Calculated properties

## Cs2Au2I5Cl [No. 107]
GGA-PBE results
electron effective mass m*: 0.25 m₀

## ScAlO3 [Imma]
optB86b-vdW results
electron effective mass m*: 1.61 m₀

## WSSe [No. 164], sheet, 2 layers
r²SCAN+D3(BJ) results
remark: doubtful
electron effective mass m*: 0.33 m₀

## In2Ga2AlP4As [No. 8]
r2SCAN meta-GGA results
remark: doubtful
electron effective mass m*: 0.12 m₀

## Zr2SnGeSi2N8 [Pm]
GGA-PBEsol results
electron effective mass m*: 0.37 m₀

## HfSiC2 [No. 156]
DFT-LDA results
electron effective mass m*: 0.33 m₀

## Ba2Ca2HfTi3O12 [No. 81]
DFT-LDA results
remark: doubtful
electron effective mass m*: 0.69 m₀

## Sb4S3Te3 [No. 8]
vdW-DF-C09 results
electron effective mass m*: 0.28 m₀

## HfGeSi2O8 [No. 4]
GGA-PBEsol results
electron effective mass m*: 0.66 m₀

## InGaS2 [No. 160]
DFT-LDA results
electron effective mass m*: 0.14 m₀

## SnGePI [No. 31]
GLLB-SC results
remark: doubtful
electron effective mass m*: 0.29 m₀

## HfPtS2Se2 [No. 6], sheet, 2 layers
r²SCAN+D3(BJ) results
electron effective mass m*: 0.44 m₀

## Ga2TeSe [No. 186], sheet, 3 layers
rev-vdW-DF2 results
electron effective mass m*: 0.13 m₀

## In2Ga2AlP5 [No. 160]
DFT-LDA results
electron effective mass m*: 0.08 m₀

## Bi4Se2S3Te [Cm]
revTPSS results
electron effective mass m*: 0.18 m₀

## Ga2Al2Sb3As [No. 42]
PBEsol+D3(BJ) results
remark: doubtful: the gap is so narrow that the bands may be inverted
electron effective mass m*: 0.11 m₀